optPBE-vdW predicts that Au substituting for Pd in NbRh2Pd in P4/mmm (1 in 8) has an energy of substitution of 0.42 eV. TM predicts that In replacing Ga in LaPdGa in P-6m2 (1 in 12) (remark: doubtful: it includes the strain energy of another functional's geometry) has an energy of substitution of 0.42 eV. r2SCAN+D3(BJ)-ATM predicts that Se substituting for O (5-fold site) in Sr3SiO5 in P4/ncc (1 in 20) has an energy of substitution of 3.28 eV. DFT-PBEsol predicts that Al replacing Ga in Y5Ru2Ga in Fmmm (1 in 4) has an energy of substitution of 0.57 eV. MACE-MPA-0+D3(BJ) (machine-learned potential) predicts that Ge substituting for Al in AlB2As3 in I-4m2 (1 in 9) has an energy of substitution of 0.61 eV. OFR2 gives Mo substituting for Hf in HfTi5C3 in C2/m (1 in 4) (remark: doubtful: it includes the strain energy of another functional's geometry) an energy of substitution of 0.21 eV. DFT-HSE06 predicts that P substituting for Ge in La6SiGe2Se3 in P-1 (1 in 6) (remark: doubtful: it includes the strain energy of another functional's geometry) has an energy of substitution of -2.06 eV. r2SCAN+rVV10+SOC predicts that Ge replacing Sb in LaAgSb in P6_3/mmc (1 in 12) (remark: doubtful) has an energy of substitution of 0.89 eV.